Relaxed structures from a DFT study of B at the Σ7 (111) twist grain boundary in fcc Cu

They can include metastable forms and reference structures, such as a clean host or a free molecule. Learned potentials proposed many of the starting structures, and made any amorphous part.

A slab (BCu273), relaxed in r2SCAN with the first 42 atoms held:
274
Lattice="10.0342 5.7932 0 -10.0342 5.7932 0 0 0 37.83" pbc="T T F"
Cu -1.196 1.985 16.758
Cu 1.238 2.7 16.771
Cu -3.12 3.577 16.845
Cu 3.57 3.576 16.845
Cu -7.377 4.401 16.824
Cu -0.688 4.401 16.824
Cu 6.002 4.401 16.824
Cu -5.055 5.263 16.818
Cu 1.634 5.263 16.818
Cu 8.324 5.262 16.818
Cu -9.389 6.02 16.764
Cu -2.7 6.02 16.764
Cu 3.989 6.02 16.764
Cu -6.956 6.858 16.823
Cu -0.267 6.858 16.823
Cu 6.422 6.858 16.823
Cu -4.541 7.778 16.758
Cu 2.148 7.778 16.758
Cu -2.107 8.493 16.771
Cu 4.583 8.493 16.771
Cu 0.225 9.37 16.845
Cu -6.488 5.548 18.933
Cu 0.201 5.548 18.933
Cu 6.891 5.547 18.933
Cu -1.233 1.346 19.019
Cu -3.642 2.269 18.954
Cu 3.047 2.269 18.954
Cu 0.613 3.101 19.006
Cu -1.733 3.868 18.957
Cu 4.956 3.868 18.957
Cu -4.057 4.72 18.957
Cu 2.633 4.72 18.957
Cu -8.827 6.426 19.011
Cu -2.138 6.426 19.011
Cu 4.552 6.426 19.011
Cu -4.577 7.139 19.019
Cu 2.112 7.139 19.019
Cu -0.297 8.062 18.954
Cu -2.732 8.894 19.006
Cu 3.957 8.894 19.006
Cu 1.612 9.661 18.957
Cu -0.712 10.513 18.957
Cu -2.206 9.896 5.501
Cu -0.643 8.253 6.438
Cu 0.211 1.629 6.508
Cu -4.058 2.463 6.506
Cu 2.591 2.465 6.508
Cu -1.694 3.268 6.507
Cu 4.937 3.294 6.479
Cu -5.95 4.128 6.506
Cu 0.683 4.121 6.507
Cu -3.572 5 6.508
Cu 3.063 4.956 6.5
Cu -7.856 5.785 6.508
Cu -1.215 5.802 6.506
Cu 5.476 5.769 6.475
Cu 7.871 6.481 6.505
Cu -5.487 6.62 6.513
Cu 1.195 6.602 6.503
Cu 3.588 7.431 6.502
Cu -3.073 7.638 6.524
Cu 1.71 9.087 6.498
Cu -0.148 10.749 6.452
B 6.703 4.182 7.034
Cu -1.298 9.648 8.438
Cu -0.727 0.517 8.548
Cu -2.637 2.17 8.539
Cu -0.257 3.011 8.546
Cu 2.129 3.843 8.545
Cu -4.537 3.855 8.544
Cu -2.157 4.67 8.541
Cu 0.228 5.503 8.545
Cu -4.065 6.343 8.539
Cu 2.613 6.336 8.546
Cu -1.675 7.162 8.544
Cu 5.003 7.167 8.545
Cu 0.688 7.997 8.533
Cu 3.096 8.815 8.548
Cu 1.165 10.456 8.54
Cu 1.648 1.351 8.552
Cu 4.51 4.677 8.557
Cu -6.462 5.492 8.554
Cu 6.891 5.508 8.614
Cu -6.009 7.969 8.557
Cu -3.641 8.795 8.658
Cu -1.214 1.908 10.601
Cu 1.177 2.74 10.603
Cu -3.118 3.572 10.601
Cu 3.566 3.566 10.611
Cu -7.431 4.394 10.606
Cu -0.731 4.395 10.601
Cu -5.033 5.224 10.604
Cu 1.661 5.225 10.602
Cu 8.345 5.22 10.615
Cu -9.338 6.045 10.606
Cu -2.644 6.056 10.598
Cu 4.046 6.058 10.605
Cu -6.955 6.872 10.612
Cu -0.253 6.88 10.602
Cu 6.428 6.891 10.624
Cu -4.573 7.692 10.64
Cu 2.129 7.712 10.597
Cu -2.162 8.532 10.624
Cu 4.522 8.543 10.601
Cu 0.197 9.364 10.574
Cu 5.942 4.401 10.668
Cu 0.22 1.64 12.661
Cu -4.082 2.479 12.677
Cu 2.607 2.47 12.676
Cu -1.69 3.292 12.668
Cu 4.994 3.29 12.696
Cu -5.989 4.129 12.668
Cu 0.706 4.128 12.667
Cu -3.598 4.956 12.668
Cu 3.093 4.953 12.673
Cu -7.905 5.773 12.673
Cu -1.212 5.776 12.665
Cu 5.473 5.784 12.69
Cu -5.523 6.604 12.683
Cu 1.175 6.609 12.666
Cu 7.861 6.61 12.677
Cu -3.123 7.433 12.675
Cu 3.565 7.439 12.661
Cu -0.733 8.263 12.674
Cu 1.647 9.087 12.662
Cu -2.637 9.92 12.687
Cu -0.254 10.741 12.673
Cu -0.741 0.544 14.722
Cu 1.654 1.352 14.725
Cu -2.657 2.197 14.746
Cu -0.24 3.027 14.72
Cu -4.547 3.863 14.746
Cu 2.143 3.86 14.747
Cu -2.158 4.661 14.74
Cu -6.47 5.502 14.739
Cu 0.223 5.505 14.734
Cu 6.913 5.506 14.743
Cu -4.086 6.336 14.726
Cu 2.604 6.338 14.72
Cu -1.686 7.144 14.726
Cu 5 7.15 14.729
Cu 0.689 7.986 14.743
Cu -3.583 8.82 14.73
Cu 3.102 8.821 14.717
Cu 1.187 10.453 14.744
Cu 4.53 4.662 14.752
Cu -6.005 7.986 14.752
Cu -1.198 9.651 14.751
Cu -3.145 3.613 21.04
Cu 3.545 3.612 21.04
Cu -5.528 4.455 21.031
Cu 1.162 4.455 21.031
Cu -7.915 5.259 21.03
Cu -1.226 5.259 21.031
Cu 5.463 5.259 21.03
Cu -6.028 6.922 21.034
Cu 0.661 6.923 21.034
Cu 7.351 6.923 21.034
Cu 0.2 9.406 21.041
Cu -2.183 10.248 21.032
Cu -0.266 0.298 21.054
Cu 1.631 1.974 21.053
Cu -0.766 2.78 21.053
Cu -3.611 6.091 21.055
Cu 3.079 6.091 21.055
Cu -1.714 7.767 21.053
Cu 4.976 7.767 21.053
Cu -4.111 8.573 21.053
Cu 2.579 8.573 21.053
Cu 0.198 1.68 23.114
Cu -2.196 2.505 23.108
Cu -4.58 3.34 23.108
Cu 2.109 3.34 23.108
Cu -6.967 4.163 23.104
Cu -0.278 4.163 23.104
Cu 6.412 4.163 23.103
Cu -2.665 4.988 23.108
Cu 4.024 4.988 23.108
Cu -5.059 5.821 23.105
Cu 1.63 5.821 23.105
Cu 8.32 5.821 23.105
Cu -7.45 6.644 23.104
Cu -0.761 6.644 23.105
Cu 5.928 6.644 23.105
Cu -3.148 7.474 23.114
Cu 3.542 7.474 23.114
Cu -5.54 8.298 23.108
Cu 1.149 8.299 23.108
Cu -1.236 9.134 23.108
Cu 0.68 10.781 23.108
Cu -1.238 1.403 25.175
Cu -3.627 2.23 25.173
Cu 3.062 2.23 25.172
Cu 0.675 3.058 25.174
Cu -1.714 3.884 25.173
Cu 4.976 3.884 25.172
Cu -4.103 4.714 25.173
Cu 2.586 4.714 25.173
Cu -6.493 5.541 25.171
Cu 0.196 5.541 25.171
Cu 6.886 5.541 25.171
Cu -8.882 6.368 25.175
Cu -2.192 6.368 25.175
Cu 4.497 6.367 25.175
Cu -4.582 7.196 25.175
Cu 2.107 7.196 25.175
Cu -0.282 8.023 25.173
Cu -2.67 8.852 25.174
Cu 4.019 8.852 25.175
Cu 1.631 9.678 25.173
Cu -0.759 10.508 25.173
Cu -0.285 0.297 27.239
Cu 1.626 1.952 27.239
Cu -0.763 2.78 27.239
Cu -3.152 3.608 27.238
Cu 3.537 3.607 27.237
Cu -5.541 4.436 27.238
Cu 1.148 4.435 27.238
Cu -7.93 5.262 27.238
Cu -1.241 5.262 27.238
Cu 5.449 5.263 27.238
Cu -3.63 6.091 27.24
Cu 3.059 6.091 27.239
Cu -6.02 6.918 27.238
Cu 0.67 6.918 27.238
Cu 7.359 6.918 27.238
Cu -1.719 7.746 27.239
Cu 4.971 7.746 27.24
Cu -4.107 8.573 27.239
Cu 2.582 8.573 27.239
Cu 0.193 9.401 27.238
Cu -2.197 10.229 27.238
Cu 0.194 1.671 29.298
Cu -2.195 2.499 29.297
Cu -4.584 3.327 29.297
Cu 2.105 3.326 29.297
Cu -6.973 4.154 29.298
Cu -0.284 4.154 29.298
Cu 6.406 4.154 29.298
Cu -2.673 4.982 29.298
Cu 4.017 4.982 29.297
Cu -5.062 5.81 29.298
Cu 1.627 5.809 29.297
Cu 8.317 5.809 29.298
Cu -7.451 6.636 29.297
Cu -0.762 6.637 29.297
Cu 5.928 6.637 29.298
Cu -3.15 7.465 29.299
Cu 3.539 7.465 29.298
Cu -5.54 8.292 29.297
Cu 1.15 8.292 29.297
Cu -1.239 9.12 29.297
Cu 0.672 10.775 29.297
Cu -1.238 1.394 31.34
Cu -3.627 2.222 31.34
Cu 3.063 2.222 31.339
Cu 0.674 3.049 31.34
Cu -1.716 3.877 31.34
Cu 4.974 3.877 31.339
Cu -4.104 4.705 31.34
Cu 2.585 4.705 31.339
Cu -6.494 5.532 31.34
Cu 0.196 5.532 31.34
Cu 6.885 5.532 31.34
Cu -8.882 6.36 31.34
Cu -2.193 6.36 31.34
Cu 4.497 6.36 31.34
Cu -4.582 7.188 31.34
Cu 2.107 7.188 31.34
Cu -0.282 8.015 31.34
Cu -2.671 8.843 31.34
Cu 4.019 8.843 31.34
Cu 1.629 9.67 31.34
Cu -0.76 10.498 31.34

A slab (BCu273), relaxed in r2SCAN with the first 42 atoms held:
274
Lattice="10.0342 5.7932 0 -10.0342 5.7932 0 0 0 37.83" pbc="T T F"
Cu -1.196 1.985 16.758
Cu 1.238 2.7 16.771
Cu -3.12 3.577 16.845
Cu 3.57 3.576 16.845
Cu -7.377 4.401 16.824
Cu -0.688 4.401 16.824
Cu 6.002 4.401 16.824
Cu -5.055 5.263 16.818
Cu 1.634 5.263 16.818
Cu 8.324 5.262 16.818
Cu -9.389 6.02 16.764
Cu -2.7 6.02 16.764
Cu 3.989 6.02 16.764
Cu -6.956 6.858 16.823
Cu -0.267 6.858 16.823
Cu 6.422 6.858 16.823
Cu -4.541 7.778 16.758
Cu 2.148 7.778 16.758
Cu -2.107 8.493 16.771
Cu 4.583 8.493 16.771
Cu 0.225 9.37 16.845
Cu -6.488 5.548 18.933
Cu 0.201 5.548 18.933
Cu 6.891 5.547 18.933
Cu -1.233 1.346 19.019
Cu -3.642 2.269 18.954
Cu 3.047 2.269 18.954
Cu 0.613 3.101 19.006
Cu -1.733 3.868 18.957
Cu 4.956 3.868 18.957
Cu -4.057 4.72 18.957
Cu 2.633 4.72 18.957
Cu -8.827 6.426 19.011
Cu -2.138 6.426 19.011
Cu 4.552 6.426 19.011
Cu -4.577 7.139 19.019
Cu 2.112 7.139 19.019
Cu -0.297 8.062 18.954
Cu -2.732 8.894 19.006
Cu 3.957 8.894 19.006
Cu 1.612 9.661 18.957
Cu -0.712 10.513 18.957
B 4.04 6.053 5.34
Cu 0.211 1.634 6.517
Cu 2.589 2.443 6.516
Cu -4.094 2.462 6.479
Cu -1.709 3.293 6.514
Cu 4.992 3.299 6.481
Cu 0.664 4.102 6.515
Cu -6.002 4.154 6.515
Cu -3.609 4.948 6.51
Cu 3.023 4.886 6.469
Cu -7.911 5.781 6.518
Cu -1.222 5.776 6.511
Cu 5.556 5.758 6.47
Cu -5.516 6.613 6.513
Cu 1.172 6.601 6.482
Cu 7.887 6.604 6.516
Cu -3.131 7.429 6.51
Cu 3.527 7.512 6.469
Cu -0.737 8.25 6.515
Cu 1.632 9.111 6.517
Cu -2.622 9.9 6.516
Cu -0.259 10.742 6.519
Cu -2.664 2.183 8.546
Cu -4.566 3.839 8.543
Cu 4.512 4.679 8.548
Cu 0.218 5.499 8.544
Cu 2.612 6.324 8.548
Cu 4.986 7.147 8.547
Cu -5.998 7.993 8.546
Cu 0.701 7.976 8.547
Cu -3.611 8.813 8.543
Cu -0.74 0.53 8.564
Cu 1.644 1.361 8.563
Cu -0.272 3.012 8.558
Cu 2.12 3.842 8.557
Cu -2.178 4.669 8.552
Cu -6.475 5.507 8.56
Cu 6.909 5.495 8.559
Cu -4.086 6.329 8.551
Cu -1.695 7.152 8.551
Cu 3.082 8.815 8.557
Cu -1.212 9.632 8.561
Cu 1.172 10.466 8.565
Cu -1.221 1.911 10.61
Cu 1.169 2.742 10.614
Cu -3.13 3.564 10.607
Cu 3.56 3.571 10.61
Cu -7.426 4.395 10.616
Cu -0.739 4.395 10.608
Cu 5.948 4.393 10.608
Cu -5.037 5.223 10.607
Cu 1.652 5.227 10.608
Cu 8.342 5.221 10.616
Cu -9.339 6.049 10.616
Cu -2.65 6.049 10.604
Cu 4.039 6.049 10.618
Cu -6.951 6.881 10.613
Cu -0.26 6.878 10.607
Cu 6.424 6.875 10.609
Cu -4.565 7.707 10.604
Cu 2.131 7.704 10.606
Cu -2.173 8.532 10.606
Cu 4.519 8.531 10.606
Cu 0.219 9.357 10.614
Cu 0.219 1.64 12.67
Cu -4.083 2.469 12.677
Cu 2.606 2.472 12.676
Cu -1.693 3.293 12.674
Cu 4.996 3.293 12.676
Cu -5.986 4.125 12.67
Cu 0.702 4.128 12.67
Cu -3.599 4.95 12.672
Cu 3.088 4.951 12.679
Cu -7.903 5.775 12.677
Cu -1.214 5.775 12.669
Cu 5.475 5.773 12.676
Cu -5.518 6.609 12.671
Cu 1.172 6.61 12.673
Cu 7.858 6.608 12.672
Cu -3.126 7.433 12.663
Cu 3.565 7.435 12.67
Cu -0.739 8.263 12.677
Cu 1.655 9.084 12.676
Cu -2.646 9.919 12.671
Cu -0.255 10.743 12.681
Cu -0.744 0.544 14.724
Cu 1.656 1.353 14.727
Cu -2.658 2.195 14.747
Cu -0.24 3.028 14.723
Cu -4.545 3.859 14.747
Cu 2.142 3.859 14.75
Cu -2.159 4.661 14.744
Cu 4.53 4.66 14.747
Cu -6.466 5.504 14.737
Cu 0.222 5.505 14.737
Cu 6.912 5.504 14.739
Cu -4.087 6.337 14.722
Cu 2.602 6.338 14.725
Cu -1.69 7.144 14.724
Cu 5.001 7.144 14.728
Cu -6.003 7.988 14.746
Cu 0.687 7.988 14.746
Cu -3.586 8.819 14.723
Cu 3.106 8.821 14.725
Cu -1.203 9.652 14.747
Cu 1.187 10.452 14.746
Cu -3.145 3.611 21.041
Cu 3.544 3.611 21.04
Cu -5.528 4.453 21.031
Cu 1.161 4.453 21.031
Cu -7.916 5.257 21.03
Cu -1.227 5.257 21.03
Cu 5.463 5.257 21.03
Cu -6.029 6.921 21.034
Cu 0.66 6.92 21.034
Cu 7.35 6.921 21.034
Cu 0.2 9.404 21.04
Cu -2.183 10.247 21.031
Cu -0.267 0.296 21.055
Cu 1.63 1.972 21.053
Cu -0.767 2.778 21.053
Cu -3.611 6.089 21.055
Cu 3.078 6.089 21.055
Cu -1.714 7.765 21.053
Cu 4.975 7.765 21.053
Cu -4.111 8.571 21.053
Cu 2.578 8.571 21.052
Cu 0.196 1.677 23.114
Cu -2.196 2.501 23.107
Cu -4.582 3.337 23.108
Cu 2.108 3.337 23.108
Cu -6.968 4.159 23.104
Cu -0.279 4.159 23.103
Cu 6.411 4.159 23.103
Cu -2.666 4.984 23.108
Cu 4.023 4.984 23.108
Cu -5.06 5.817 23.105
Cu 1.629 5.817 23.105
Cu 8.319 5.817 23.105
Cu -7.452 6.64 23.105
Cu -0.762 6.64 23.105
Cu 5.928 6.64 23.104
Cu -3.149 7.47 23.114
Cu 3.541 7.47 23.114
Cu -5.541 8.295 23.108
Cu 1.148 8.295 23.107
Cu -1.237 9.13 23.107
Cu 0.679 10.777 23.108
Cu -1.239 1.397 25.175
Cu -3.629 2.225 25.172
Cu 3.061 2.225 25.173
Cu 0.673 3.053 25.174
Cu -1.715 3.879 25.172
Cu 4.974 3.879 25.172
Cu -4.105 4.709 25.173
Cu 2.585 4.709 25.173
Cu -6.494 5.535 25.171
Cu 0.195 5.535 25.17
Cu 6.884 5.535 25.171
Cu -8.883 6.362 25.175
Cu -2.194 6.362 25.175
Cu 4.495 6.362 25.174
Cu -4.584 7.19 25.175
Cu 2.106 7.19 25.174
Cu -0.284 8.018 25.172
Cu -2.671 8.847 25.174
Cu 4.018 8.847 25.175
Cu 1.63 9.672 25.172
Cu -0.76 10.502 25.173
Cu -0.287 0.291 27.239
Cu 1.624 1.945 27.239
Cu -0.764 2.773 27.239
Cu -3.154 3.601 27.238
Cu 3.536 3.601 27.238
Cu -5.543 4.429 27.239
Cu 1.147 4.429 27.238
Cu -7.932 5.256 27.238
Cu -1.242 5.255 27.238
Cu 5.447 5.256 27.238
Cu -3.632 6.084 27.239
Cu 3.058 6.084 27.239
Cu -6.021 6.911 27.238
Cu 0.668 6.911 27.238
Cu 7.358 6.911 27.238
Cu -1.721 7.739 27.239
Cu 4.969 7.739 27.239
Cu -4.109 8.566 27.239
Cu 2.58 8.566 27.239
Cu 0.191 9.394 27.238
Cu -2.198 10.222 27.238
Cu 0.193 1.663 29.299
Cu -2.197 2.491 29.297
Cu -4.586 3.319 29.297
Cu 2.104 3.319 29.297
Cu -6.974 4.146 29.298
Cu -0.285 4.146 29.298
Cu 6.404 4.146 29.297
Cu -2.674 4.974 29.297
Cu 4.015 4.974 29.297
Cu -5.064 5.802 29.298
Cu 1.626 5.802 29.297
Cu 8.315 5.802 29.298
Cu -7.452 6.629 29.298
Cu -0.763 6.629 29.297
Cu 5.926 6.629 29.298
Cu -3.152 7.457 29.298
Cu 3.538 7.457 29.298
Cu -5.541 8.284 29.298
Cu 1.148 8.284 29.297
Cu -1.241 9.112 29.297
Cu 0.671 10.767 29.297
Cu -1.239 1.386 31.34
Cu -3.628 2.213 31.34
Cu 3.062 2.214 31.34
Cu 0.673 3.041 31.34
Cu -1.717 3.869 31.34
Cu 4.973 3.869 31.34
Cu -4.106 4.696 31.34
Cu 2.584 4.697 31.34
Cu -6.495 5.524 31.341
Cu 0.195 5.524 31.34
Cu 6.884 5.524 31.341
Cu -8.884 6.351 31.341
Cu -2.194 6.351 31.34
Cu 4.495 6.352 31.341
Cu -4.584 7.179 31.341
Cu 2.106 7.179 31.34
Cu -0.283 8.007 31.34
Cu -2.672 8.835 31.34
Cu 4.017 8.835 31.341
Cu 1.628 9.662 31.34
Cu -0.761 10.49 31.34

A slab (BCu272), relaxed in r2SCAN with the first 42 atoms held:
273
Lattice="10.0342 5.7932 0 -10.0342 5.7932 0 0 0 37.83" pbc="T T F"
Cu -1.196 1.985 16.758
Cu 1.238 2.7 16.771
Cu -3.12 3.577 16.845
Cu 3.57 3.576 16.845
Cu -7.377 4.401 16.824
Cu -0.688 4.401 16.824
Cu 6.002 4.401 16.824
Cu -5.055 5.263 16.818
Cu 1.634 5.263 16.818
Cu 8.324 5.262 16.818
Cu -9.389 6.02 16.764
Cu -2.7 6.02 16.764
Cu 3.989 6.02 16.764
Cu -6.956 6.858 16.823
Cu -0.267 6.858 16.823
Cu 6.422 6.858 16.823
Cu -4.541 7.778 16.758
Cu 2.148 7.778 16.758
Cu -2.107 8.493 16.771
Cu 4.583 8.493 16.771
Cu 0.225 9.37 16.845
Cu -6.488 5.548 18.933
Cu 0.201 5.548 18.933
Cu 6.891 5.547 18.933
Cu -1.233 1.346 19.019
Cu -3.642 2.269 18.954
Cu 3.047 2.269 18.954
Cu 0.613 3.101 19.006
Cu -1.733 3.868 18.957
Cu 4.956 3.868 18.957
Cu -4.057 4.72 18.957
Cu 2.633 4.72 18.957
Cu -8.827 6.426 19.011
Cu -2.138 6.426 19.011
Cu 4.552 6.426 19.011
Cu -4.577 7.139 19.019
Cu 2.112 7.139 19.019
Cu -0.297 8.062 18.954
Cu -2.732 8.894 19.006
Cu 3.957 8.894 19.006
Cu 1.612 9.661 18.957
Cu -0.712 10.513 18.957
Cu 0.217 1.64 6.509
Cu -4.084 2.468 6.511
Cu 2.606 2.468 6.51
Cu -1.695 3.296 6.511
Cu 4.995 3.296 6.511
Cu -5.995 4.123 6.511
Cu 0.695 4.123 6.511
Cu -3.606 4.951 6.511
Cu 3.084 4.951 6.51
Cu -7.906 5.778 6.511
Cu -1.217 5.778 6.511
Cu 5.473 5.778 6.511
Cu -5.518 6.606 6.511
Cu 1.172 6.606 6.511
Cu 7.862 6.606 6.511
Cu -3.128 7.433 6.51
Cu 3.562 7.434 6.51
Cu -0.739 8.261 6.511
Cu 1.65 9.089 6.511
Cu -2.65 9.917 6.511
Cu -0.261 10.744 6.511
Cu -0.739 0.535 8.552
Cu 1.65 1.363 8.553
Cu -2.651 2.19 8.554
Cu -0.261 3.017 8.552
Cu -4.561 3.846 8.554
Cu 2.128 3.846 8.554
Cu -2.173 4.672 8.554
Cu 4.517 4.672 8.554
Cu -6.473 5.5 8.554
Cu 0.216 5.5 8.555
Cu 6.906 5.501 8.555
Cu -4.084 6.328 8.552
Cu 2.606 6.328 8.552
Cu -1.695 7.156 8.553
Cu 4.995 7.156 8.553
Cu -5.996 7.983 8.554
Cu 0.694 7.983 8.554
Cu -3.606 8.811 8.553
Cu 3.083 8.811 8.553
Cu -1.217 9.639 8.554
Cu 1.172 10.466 8.554
Cu -1.216 1.912 10.608
Cu 1.174 2.741 10.609
Cu -3.127 3.567 10.612
Cu 3.563 3.567 10.612
Cu -7.426 4.394 10.611
Cu -0.737 4.394 10.611
Cu 5.953 4.394 10.611
Cu -5.037 5.224 10.61
Cu 1.653 5.224 10.611
Cu 8.342 5.224 10.61
Cu -9.338 6.05 10.608
Cu -2.648 6.05 10.608
Cu 4.041 6.05 10.608
Cu -6.951 6.878 10.611
Cu -0.261 6.878 10.611
Cu 6.428 6.878 10.611
Cu -4.561 7.705 10.608
Cu 2.129 7.705 10.608
Cu -2.17 8.534 10.609
Cu 4.519 8.534 10.609
Cu 0.218 9.36 10.612
Cu 0.222 1.641 12.666
Cu -4.081 2.471 12.677
Cu 2.608 2.471 12.677
Cu -1.69 3.293 12.676
Cu 4.999 3.293 12.676
Cu -5.986 4.127 12.672
Cu 0.704 4.127 12.673
Cu -3.598 4.952 12.676
Cu 3.091 4.952 12.676
Cu -7.902 5.774 12.673
Cu -1.213 5.774 12.673
Cu 5.477 5.775 12.673
Cu -5.517 6.61 12.672
Cu 1.173 6.609 12.673
Cu 7.862 6.609 12.673
Cu -3.123 7.434 12.667
Cu 3.566 7.434 12.666
Cu -0.737 8.264 12.677
Cu 1.655 9.086 12.675
Cu -2.641 9.92 12.673
Cu -0.254 10.745 12.676
Cu -0.741 0.544 14.724
Cu 1.656 1.352 14.726
Cu -2.657 2.195 14.746
Cu -0.239 3.027 14.724
Cu -4.546 3.859 14.748
Cu 2.144 3.859 14.749
Cu -2.158 4.661 14.746
Cu 4.532 4.661 14.746
Cu -6.466 5.505 14.738
Cu 0.223 5.505 14.738
Cu 6.913 5.505 14.738
Cu -4.086 6.337 14.724
Cu 2.603 6.337 14.723
Cu -1.689 7.145 14.726
Cu 5.001 7.145 14.726
Cu -6.002 7.988 14.746
Cu 0.688 7.988 14.746
Cu -3.584 8.82 14.724
Cu 3.105 8.82 14.724
Cu -1.201 9.652 14.748
Cu 1.187 10.454 14.746
Cu -3.145 3.612 21.042
Cu 3.544 3.612 21.037
Cu -5.529 4.454 21.033
Cu 1.161 4.456 21.029
Cu -7.916 5.257 21.032
Cu -1.227 5.26 21.031
Cu 5.464 5.26 21.028
Cu -6.029 6.921 21.033
Cu 0.66 6.924 21.035
Cu 7.351 6.923 21.034
Cu 0.2 9.406 21.041
Cu -2.182 10.248 21.031
Cu -0.266 0.298 21.055
Cu 1.631 1.973 21.052
Cu -0.767 2.78 21.054
Cu -3.612 6.09 21.055
Cu 3.078 6.092 21.053
Cu -1.715 7.768 21.053
Cu 4.975 7.767 21.053
Cu -4.111 8.573 21.051
Cu 2.577 8.573 21.055
Cu 0.199 1.679 23.115
Cu -2.195 2.504 23.11
Cu -4.581 3.339 23.111
Cu 2.108 3.34 23.102
Cu -6.968 4.16 23.109
Cu -0.278 4.163 23.103
Cu 6.414 4.162 23.099
Cu -2.665 4.987 23.111
Cu 4.024 4.988 23.101
Cu -5.06 5.819 23.107
Cu 1.628 5.823 23.102
Cu 8.322 5.82 23.104
Cu -7.451 6.641 23.104
Cu -0.764 6.647 23.106
Cu 5.929 6.644 23.103
Cu -3.148 7.472 23.114
Cu 3.541 7.474 23.114
Cu -5.54 8.297 23.102
Cu 1.148 8.301 23.114
Cu -1.234 9.133 23.108
Cu 0.68 10.78 23.111
Cu -1.235 1.399 25.176
Cu -3.627 2.226 25.176
Cu 3.061 2.225 25.162
Cu 0.675 3.057 25.17
Cu -1.713 3.882 25.176
Cu 4.979 3.883 25.159
Cu -4.105 4.711 25.176
Cu 2.583 4.716 25.159
Cu -6.495 5.536 25.178
Cu 0.192 5.543 25.167
Cu 6.889 5.538 25.167
Cu -8.88 6.363 25.179
Cu -2.194 6.366 25.18
Cu 4.497 6.365 25.169
Cu -4.584 7.193 25.173
Cu 2.103 7.199 25.176
Cu -0.284 8.025 25.181
Cu -2.667 8.849 25.17
Cu 4.017 8.847 25.18
Cu 1.632 9.682 25.187
Cu -0.758 10.505 25.177
Cu -0.283 0.29 27.241
Cu 1.629 1.946 27.236
Cu -0.758 2.775 27.239
Cu -3.154 3.602 27.242
Cu 3.541 3.615 27.198
Cu -5.545 4.427 27.243
Cu 1.144 4.44 27.225
Cu -1.242 5.256 27.245
Cu 5.457 5.261 27.226
Cu -3.633 6.086 27.244
Cu 3.053 6.096 27.228
Cu -6.022 6.912 27.237
Cu 0.664 6.917 27.244
Cu 7.364 6.913 27.24
Cu -1.722 7.741 27.249
Cu 4.968 7.737 27.242
Cu -4.101 8.571 27.228
Cu 2.577 8.578 27.25
Cu -2.194 10.222 27.24
Cu -7.923 5.28 27.276
Cu 0.195 9.403 27.251
Cu 2.122 3.336 29.247
Cu -5.549 8.311 29.249
Cu 0.189 1.65 29.289
Cu -2.193 2.489 29.3
Cu -4.587 3.316 29.302
Cu -0.269 4.132 29.304
Cu 6.399 4.149 29.298
Cu -6.982 4.168 29.315
Cu -2.671 4.965 29.306
Cu 4.023 5.01 29.261
Cu -5.066 5.79 29.292
Cu 1.623 5.802 29.298
Cu 8.314 5.795 29.302
Cu -0.776 6.621 29.308
Cu 5.931 6.635 29.299
Cu -3.175 7.456 29.307
Cu 3.531 7.47 29.302
Cu 1.14 8.281 29.307
Cu -1.244 9.108 29.307
Cu 0.682 10.776 29.314
Cu -7.423 6.717 29.413
B 3.162 2.52 30.944
Cu -1.221 1.379 31.337
Cu -3.622 2.213 31.339
Cu 0.828 2.961 31.307
Cu -1.679 3.847 31.337
Cu 4.901 3.834 31.326
Cu 2.608 4.628 31.324
Cu -4.115 4.704 31.339
Cu 0.2 5.494 31.336
Cu 6.862 5.507 31.338
Cu -2.239 6.348 31.34
Cu 4.491 6.347 31.336
Cu 2.105 7.145 31.341
Cu -4.754 7.215 31.308
Cu -0.301 7.982 31.346
Cu -2.71 8.821 31.337
Cu 4.012 8.833 31.348
Cu -0.773 10.473 31.348
Cu -6.519 5.507 31.363
Cu -8.882 6.316 31.362
Cu 1.615 9.633 31.353
